{"formula": "Hf₂Ge", "sg": "I4/mcm", "case": "Mn replacing Ge, 1-in-8 replacement", "xc": "PBEsol", "substitution energy [eV]": 2.64}